DFT results

compound; symmetry; functional; result
HfTi6Bi; Amm2; r2SCAN; magnetization M 0.0 Bohr magnetons per atom
Heusler LuPd2In; Fm-3m, No. 225; r2SCAN; "color coordinate L* 81; CIELAB red-green coordinate a* 2; b* 34; C* 34"